Within G₀W₀@r2SCAN (with r2SCAN's spin-orbit coupling added), γ-MoBi2O6 is found to have a calculated G0W0+SOC direct band gap of 3.66 eV and a calculated energy of the minimum direct gap above E_g in G₀W₀ with SO coupling of 0.05 eV.
The (100) surface of Tl2Ru2O7 in Fd-3m was studied in r2SCAN, where its γ_surf equals 1.21 J m⁻².
Within r2SCAN, RhNi2Y3Sb3(10-14) surface in P3m1 (spin-paired calculation) is found to have a γ_surf of 1.27 J m⁻².
Sn15Cd8MoMg8As31Se in P1 was studied in r2SCAN+rVV10, where its ΔH_f equals -0.27 eV atom⁻¹.
Within r2SCAN, Pt4Si7 in Pnma is found to have an elastic shear modulus of 63 GPa and a Young's modulus E of 165 GPa.
The (0001) surface of Y2ZrC2 in P-3m1 was studied in r2SCAN+rVV10, where its vacuum work function equals 3.66 eV.
CaTe3 in P4/mmm was studied in r2SCAN+rVV10, where its calculated VBM–CBM gap equals 0.00 eV.
V5Rb3O14 in P31m was studied in HSE06, where its calculated E_g^dir equals 3.57 eV.